* Cd2Zn2PbGeO8 (Pmm2): MACE-MPA-0+D3(BJ) (machine-learned potential) heat of formation -1.40 eV atom⁻¹
* PVO4 (I-4): PBE lattice parameter along the a axis 5.234 Å, length of lattice vector c 7.631 Å, ρ 2.318 g/cm^3, average nearest-neighbor distance 1.609 Å, shortest nearest-neighbor distance 1.552 Å
* (100)-oriented monoclinic AlGaO3 surface, 15.7 Å slab: revPBE EA 4.16 eV
* (10-11)-oriented RhPd surface (R-3m), 9.3 Å slab: PBEsol average nearest-neighbor distance 2.630 Å, film thickness measured between the outermost atomic centers 8.674 Å, shortest nearest-neighbor distance 2.571 Å
* ordered Sn0.25Ge0.75O2 (C2/m): LDA calculated band gap 0.93 eV
* VTaO4 (I-4m2): r²SCAN max. atomic spin moment m_s 1.861 μ_B
* ordered Pt2Ge0.25Si0.75 (Pm): PBE heat of formation -0.55 eV atom⁻¹
* ordered AlP0.25As0.75 (R3m), Se_P, 1-in-4 replacement: SCAN (remark: doubtful) net spin magnetic moment per cell 0.335 μ_B, max. atomic spin moment m_s 0.013 μ_B
* NiAs-type SnCu (P63/mmc): PBEsol heat of formation -0.07 eV atom⁻¹
* PdAuSn8, (010) surface slab, ≈12-Å-thick layer, indices in the ordered crystal's lattice basis: PBE electron work function 4.02 eV
* alpha-plumbous oxide, isolated sheet, 1 layer thick: PBEsol ionization potential (IP) 4.47 eV
* Re2MoO9 (Cmmm), V_O^{0} (site 3 of 4), simulation box of 24 atoms: PBE (remark: doubtful) density of states N(E) averaged over approximately E_F ± 0.4 eV 0.385 states/eV per atom
* (010)-oriented In2GaAlAs4 surface (Cm), 4.2 Å slab: PBE EA 3.59 eV
* rhodium(IV) oxide (P42/mnm): LDA density of states N(E) averaged over approximately E_F ± 0.2 eV 0.618 states/eV per atom
* VCrCl6, sheet: WC net spin moment 0.62 Bohr magnetons per atom
* Cr3Si (Fm-3m): PBE (remark: doubtful) net spin moment 0.44 Bohr magnetons per atom
* anosovite-type tritantalum pentanitride: PW91 calculated band gap 1.16 eV
* (11-20)-oriented GaBP2 surface (P3m1), 3.5 Å slab: PBE EA 4.30 eV
* Cd2Zn2SeS3 (Fmm2): revPBE (remark: doubtful: it includes the strain energy of another functional's geometry) mixing enthalpy with respect to P-4m2 CdZnS2 and P-4m2 CdZnSe2 4.591 meV/atom
* Pt3TeS2Se3, isolated sheet: HSE06 calculated band gap 2.01 eV
* (11-20)-oriented MgFeO2 surface (R-3m), 4.4 Å slab: PBEsol electron work function 3.23 eV
* NbWSSe3 (P3m1), Ta_W, 1-in-4 replacement: GFN1-xTB (tight binding) density of states N(E) averaged over approximately E_F ± 0.4 eV 0.657 states/eV per atom
* Mg2ZnO3 (P-3m1), (10-10) surface, 10.4 Å film: rigid-ion Morse (force field) γ_surf 2.78 J/m2
* nickel thiogallate, In_Ga in a sheet, 1-in-8 replacement: r²SCAN (remark: not the ground state) EA 3.89 eV